HSE06 hybrid DFT run on KNaTeO3·3H2O (P31c), (10-10) surface, ending in 2 O over H, from the bulk band edges finished: electron affinity = 0.39 eV
HSE06 hybrid DFT run on In2TeS2 (I41md), (001) surface, ending in half a plane of In over Te, from the bulk band edges finished: electron affinity = 3.20 eV